First-principles data

| Crystal | Symmetry | System | Method | Remark | Result |
|---|---|---|---|---|---|
| SiMe3(OEt) adsorbed on bare Mo(110) | - | coverage 0.89 per nm², intact | vdW-DF2 | the same calculation in r2SCAN+rVV10 missed its lab check | adsorption energy (negative if bound) -0.59 eV |
| α-cristobalite SiO2(101) with 4.9 single silanols per nm² | - | reaction O-H* + YCp3 → O-Y(C5H5)2* + CpH (first ligand exchange), 1.63 nm² cell | r2SCAN+rVV10 | not checked against measurements | adsorption energy before reaction (negative if bound) -1.48 eV; reaction energy (from the separated reactants to the separated products) -0.70 eV; reaction energy (from the separated reactants to the separated products, at the best site found) -1.05 eV; reaction energy (from the separated reactants to the adsorbed products, before desorption) -1.44 eV; desorption energy of the gaseous product 0.74 eV |
| beta-trisilicon tetranitride | - | substitutional gold on the silicon site (Au_{Si}), in its lowest form at each charge | r2SCAN | not checked against measurements | relaxation volume (charge -2, Fermi level at the valence band top) 14.8 Å³; relaxation volume (charge -2, Fermi level at the conduction band bottom) 10.2 Å³ |
| splitting of Al(CH2CHCH2)Cl* into AlCl* + CH2CHCH2* on the mixed aluminum/nickel-terminated NiAl(110) surface | - | - | harmonic transition-state theory on RPBE//rev-vdW-DF2 | the saddle has no imaginary mode on a rigid slab | log10 of the forward rate constant in s⁻¹ (200 °C) 5.6; log10 of the forward rate constant in s⁻¹ (300 °C) 6.7; log10 of the forward rate constant in s⁻¹ (400 °C) 7.4; log10 of the backward rate constant in s⁻¹ (300 °C, per site at unit coverages) 9.5 |
| bare W(110) slab | - | pentakis(dimethylamido)tantalum adsorbed on a full inhibitor layer of (dimethylamino)trimethylsilane (bound by SiMe3(NMe2) → SiC5H14N* + ½ H2; 2.0 per nm²), 1.48 nm² cell | r2SCAN+rVV10 | - | shortest distance from the molecule's H to an inhibitor's H 2.12 Å; height of the precursor's Ta above the undisturbed layer's top heavy atom 3.1 Å; net Bader charge of the adsorbed molecule 0.00 e |
| otherwise H-terminated 4H-SiC(0001) with bilayer steps | - | reaction SiH2Cl2(g) → SiH2Cl* + Cl* (dissociative adsorption) at two neighbouring atoms of a step's edge (bare C and bare C), 2.62 nm² cell | RPBE//r2SCAN+rVV10 | not checked against measurements | adsorption energy before reaction (negative if bound) 0.20 eV; reaction energy (from the separated reactants to the product) -0.49 eV |
| zinc-blende SiGe | F-43m | interstitial Cu, an ordered alloy, charge 0, spin 1/2, about Td symmetry, nucleus: Ge with 4 Si at 2.40 to 2.41 Å, 4.86 Å from the atom with the most spin, mean of 4 alike | HSE06 | probably depends on the cell's size | net spin on the atom (in its Voronoi cell) 0.024 electrons; net s spin on the atom (in its PAW sphere) 0.009 electrons; net p spin on the atom (in its PAW sphere) 0.008 electrons |
| layered hexagonal (held flat) AlN with Sc on 16.7% of the cation sites | - | clamped to the wurtzite phase's (0001) plane at -2% biaxial strain, one quasi-random Al40Sc8N48 cell | r2SCAN+rVV10 | not checked against measurements | energy relative to the wurtzite film 493.4 meV per formula unit |
| amorphous Al2O3 with 7.2 OH/nm² | - | reaction HfCl4 → HfCl3* + Cl*, 1.11 nm² cell, gas at 10 Pa | transition-state theory on HSE06-D3(BJ)//r2SCAN+rVV10 | r2SCAN+rVV10 missed its lab check on sticking probabilities; includes a surface proton's move; one patch of a glass that a learned potential made; other bonds change too; the slab has a lower form | log10 of the rate constant of the reaction from the adsorbed state in s⁻¹ (250 °C) 10.9 |
| F atom loss from gaseous AlHFCl to form AlHCl | - | - | r2SCAN-D4//ωB97X-D3(BJ) | not checked against measurements | bond dissociation energy at 0 K 6.58 eV |
| amorphous Ga-Zn mixed oxide with a molar Ga-to-Zn ratio of 1:1 | - | Ga atom (bonded to 4 O; 3.80 Å from the defect) at an O vacancy holding two H (charge 0; as two H on metals; the missing O was bonded to 2 Ga and 1 Zn; nearest metals Ga at 1.8 Å, Zn at 1.9 Å, Ga at 2.2 Å, Zn at 3.2 Å and Ga at 3.2 Å) | r2SCAN | such values missed their lab check; a learned potential made the glass | quadrupole coupling C_Q of ⁷¹Ga 12.9 MHz; field-gradient asymmetry η 0.89 |
| the product complex of the gas-phase reaction Si(OCH3)3(CH2CH2CH3) + Si(NH2)4 → Si(NH2)(OCH3)2(CH2CH2CH3) + Si(NH2)3(OCH3) | - | singlet; second reactant: a molecular model of an amino group; surface modeled: silicon nitride | ωB97X-D3(BJ) | - | entropy at 298 K and 1 bar relative to the separated reactants -172.7 J/(mol K); total Hirshfeld charge on the first reactant's atoms -0.04 e |
| second transition state in the aqueous cleavage of the As-O bond of As(OH)2-OAs(OH)2 (a cluster model of the native oxide of a III-V compound of As) by OH⁻ | - | 3 further explicit waters, etchant at 1 mol/L, associative path; at this point: As-O breaks | B3LYP-D4/C-PCM | - | As-O distance (bond to the leaving group) 3.055 Å; magnitude of the imaginary frequency 44 cm-1 |
| polar orthorhombic Hf0.5Zr0.5O2 (space group Pca2_1) with 3.12% of the cations replaced by Gd and 1.56% of the anions replaced by F | - | stress-free, one quasi-random Zr16Hf15GdO63F cell, uniform polarization reversal through the tetragonal structure | r2SCAN+rVV10 | this method missed its lab check; real films switch at far lower fields | intrinsic coercive field from the path's steepest slope (forward) 13.0 MV/cm; intrinsic coercive field from the path's steepest slope (backward) 13.7 MV/cm |
| tetragonal rutile stannic oxide | - | substitutional nitrogen on the oxygen site (N_{O}), charge 0, spin 1/2, about C2v symmetry, nucleus: O with 3 Sn at 2.04 to 2.08 Å, 2.66 Å from the atom with the most spin | r2SCAN on HSE06 geometries | - | quadrupole coupling eQVzz/h of ¹⁷O 5.97 MHz; net spin on the atom (in its Voronoi cell) 0.001 electrons |
| gaseous MgF2 | - | name: magnesium difluoride | ωB97M-V without VV10//ωB97X-D3(BJ) | not checked against measurements | mean static electronic polarizability 2.64 Å³ |